[r2SCAN+rVV10] SiH2Cl2 on fluorinated m-ZrO2(001) (7.5 bridging F/nm²), coverage 0.93 × 10¹⁴ cm⁻², molecular state (remark: at best metastable, as a reacted form is lower in r2SCAN+rVV10): distortion energy of the surface on adsorption = 0.08 eV, deformation energy of the adsorbate = 0.07 eV, interaction energy of adsorbate and substrate frozen in their adsorbed geometries = -0.82 eV, ΔEc,nl on adsorption (nonlocal dispersion term) = -0.27 eV, ΔZPE of adsorption = 0.03 eV, top harmonic vibrational wavenumber of the adsorbate = 2334 cm^-1
[CCSD(T)//ωB97X-D3(BJ)] gas-phase dissociative electron attachment e⁻ + HfCp(OMe) → HfCp⁻ + OCH3 (remark: not checked against measurements; spin-contaminated): thermodynamic threshold energy at 0 K = 4.85 eV
[ωB97M-V//ωB97X-D3(BJ)] gas-phase ion-pair formation e⁻ + Y(NH2)(NMe2)2 → Y(NMe2)2⁺ + NH2⁻ + e⁻ (remark: not checked against measurements): thermodynamic threshold energy at 0 K = 8.67 eV
[HSE06] alpha-Al2O3 (R-3c), La on Al's site next to interstitial O, charge +1, spin 1/2, about C1 symmetry, nucleus: O with 1 O at 1.32 Å, 1 Al at 1.78 Å and 1 La at 2.56 Å, part of the defect and with the most spin: isotropic hyperfine parameter a for ¹⁷O = -39.6 MHz, anisotropic part b of the ¹⁷O hyperfine interaction (A∥ = a_iso + 2b) = -92.3 MHz, e²qQ/h for ¹⁷O = 15.0 MHz, nuclear quadrupole coupling asymmetry η = 0.83, atomic spin population (Voronoi partitioning) = 0.500 electrons, integrated s spin density inside the atomic PAW sphere = 0.008 electrons
[r2SCAN-D4/SMD//B3LYP-D4] aqueous cleavage of the Si-O bond of Si(OH)3-OH by water (helped by F⁻), plus 3 explicit H2O, etchant conc. 1 M, proceeding associatively (remark: this method missed its lab check): ΔG‡(25 °C, largest rise from reactants or any earlier minimum) = 71.7 kJ mol⁻¹, log10(k_Eyring/s⁻¹) per bond at 25 °C with 1 mol/L etchant = 0.2
[ωB97M-V/SMD//B3LYP-D4] H3PO4-assisted hydrolysis of the Si–N bond in the SiCN cluster model Si(OH)3-N(CH3)SiH3 in aqueous solution, plus 3 explicit H2O, etchant conc. 1 M, proceeding associatively (remark: this method missed its lab check): Gibbs free energy of association of the separated reactants into the reactant complex at 25 °C = 16.3 kJ mol⁻¹, first transition-state free energy referenced to the reactants at infinite separation (silicon–oxygen bond formation, 25 °C) = 31.6 kJ mol⁻¹, relative Gibbs energy of intermediate 1 (adduct, 25 °C, separated reactants = 0) = 20.8 kJ mol⁻¹, ΔG(separated reactants → adduct Int2) at 25 °C = 21.2 kJ mol⁻¹, G(product complex) − G(separated reactants) at 25 °C = -49.6 kJ mol⁻¹
[r2SCAN+rVV10] free-standing HfO2 slab (parent phase: polar orthorhombic Pca21, orientation: (101), cation layers: 8), polar direction c, 36 Å² surface cell with 1 F⁻ attached to the positive face and 1 O exchanged for F on the negative face (remark: not checked against measurements; the bare film is only metastable): per-pair energy of placing charges on the bare film's surfaces by reaction with HF and elimination of H2O (negative means energetically favourable) = -4.518 eV, ionization potential change ΔI compared with the bare slab (bulk valence band top to vacuum level, both faces averaged) = 0.60 eV
[r2SCAN+rVV10] hydroxylated β-Ga2O3(010) bearing 5.8 terminal and 5.8 bridging OH groups per nm², reaction O-H* + SiH2Cl2 → O-SiH2Cl* + HCl (first ligand exchange), computational cell spanning 1.37 nm^2 (remark: not checked against measurements; other bonds change too): energy of the separated products relative to the separated reactants = -0.21 eV, energy change on going from infinitely separated reactants to surface-bound products, before any desorb = -0.59 eV, energy of desorption of the volatile reaction product = 0.38 eV